| crystal | space group | functional | remark | mixing energy relative to Ba3SnO and Ba3GeO in the Pm-3m structure [meV atom⁻¹] |
|---|---|---|---|---|
| Ba6SnGeO2 | Fm-3m, #225 | HSEsol | doubtful: it includes the strain energy of another functional's geometry | 2.594 |